DFT results

[rVV10] CdInSb2Sr (space group P3m1): density of states within about 0.4 eV of the Fermi energy = 0.296 states/eV per atom
[GGA-PBE] MoNbS4 (space group P-3m1), As on the S site (site 2 of 4), 12.5% As-doped: density of states within about 0.4 eV of the Fermi energy = 0.370 states/eV per atom
[GGA-PBE] CGaMo2 MAX phase (space group P63/mmc), N on the C site, 12.5% N-doped: density of states within about 0.4 eV of the Fermi energy = 0.586 states/eV per atom
[GGA-PBEsol] Sn2SiGe3 (space group P3m1), neutral Sn interstitial, 24-atom cell: density of states within about 0.4 eV of the Fermi energy = 0.190 states/eV per atom
[LDA] MoSSe4Te3TiW2 (space group Pm): density of states within about 0.4 eV of the Fermi energy = 0.345 states/eV per atom
[LDA] W2MoReS8 (space group Pmm2), Nb substituting for W (site 1 of 2), 1 in 4: density of states within about 0.4 eV of the Fermi energy = 0.133 states/eV per atom
[GGA-PBEsol] V2HfSi (space group Fm-3m), neutral Si vacancy, 32-atom cell (remark: doubtful: the average over energy may be far from the value at the Fermi level itself, and can even change the other way): density of states within about 0.4 eV of the Fermi energy = 1.164 states/eV per atom
[r²SCAN+rVV10] C3Mo2N3NbTa2W (space group Cm): density of states within about 0.4 eV of the Fermi energy = 0.245 states/eV per atom
[GGA-PBE] Al5Ni2 (space group P63/mmc): density of states within about 0.4 eV of the Fermi energy = 0.358 states/eV per atom
[WC] Pt3PdSi4 (space group Pm), neutral Si vacancy (site 1 of 4), 32-atom cell: density of states within about 0.4 eV of the Fermi energy = 0.237 states/eV per atom
[GGA-PBE] CaZn2Si2 (space group Imm2), neutral Si interstitial, 25-atom cell: density of states within about 0.4 eV of the Fermi energy = 0.275 states/eV per atom
[GGA-PBE] CNNbTa (space group P3m1): density of states within about 0.4 eV of the Fermi energy = 0.504 states/eV per atom
[GGA-PBE] Al6TaTi (space group Cmmm), neutral Al vacancy (site 1 of 3), supercell of 32 atoms: density of states within about 0.4 eV of the Fermi energy = 0.429 states/eV per atom
[PW91] BrMgPV (space group P4/mmm) (remark: doubtful): density of states within about 0.4 eV of the Fermi energy = 0.634 states/eV per atom
[GGA-PBE] As2CdMg2 (space group P-4m2), Ag on the Mg site, 25% Ag-doped: density of states within about 0.4 eV of the Fermi energy = 0.230 states/eV per atom
[r²SCAN+rVV10] MoS2Te2Ti (space group P-6m2) (remark: doubtful): density of states within about 0.4 eV of the Fermi energy = 0.563 states/eV per atom
[AM05] TiWTaC3 (space group Pm), neutral Ta vacancy (site 1 of 2), 24-atom cell: density of states within about 0.4 eV of the Fermi energy = 0.334 states/eV per atom
[GGA-PBEsol] Ba2O6TaZr (space group Cmmm), K on the Ba site, substitution level 1/6: density of states within about 0.4 eV of the Fermi energy = 0.156 states/eV per atom
[LAK] FeLaSi (space group P4/nmm): density of states within about 0.4 eV of the Fermi energy = 0.781 states/eV per atom
[GGA-PBEsol] Sr2TiRuO6 (space group P4/mmm), N substituting for O (next to 2 Ru), 1 in 24 (remark: doubtful: the average over energy may be far from the value at the Fermi level itself, and can even change the other way): density of states within about 0.4 eV of the Fermi energy = 0.294 states/eV per atom
[optB88-vdW] GaIn2Te3 (space group P-3m1), Sn on the In site, 12.5% Sn-doped: density of states within about 0.4 eV of the Fermi energy = 0.452 states/eV per atom
[GGA-PBEsol] Au2Mg (space group I4/mmm), Zn on the Mg site, 11.1% Zn-doped: density of states within about 0.4 eV of the Fermi energy = 0.299 states/eV per atom
[LDA] Cd3S2Se (space group P-3m1), N on the S site, substitution level 1/8: density of states within about 0.4 eV of the Fermi energy = 0.363 states/eV per atom
[GGA-PBE] TaW2MoS8 (space group Pmm2): density of states within about 0.4 eV of the Fermi energy = 0.216 states/eV per atom